- Sn3GeW4O16 in R3: DFT-HSE06 calculated bandgap 4.84 eV
- KSc8Zr12C16S2Cl6 in C2/m: DFT-r2SCAN formation energy -1.31 eV/atom
- KAgIn₂S₄ in I-4: r²SCAN+rVV10 mean atomic volume 25.1 Å^3/atom
- Cu₂ZnO₂ in P3₁21: DFT-HSE06 calculated minimum vertical gap between the valence and conduction bands 2.16 eV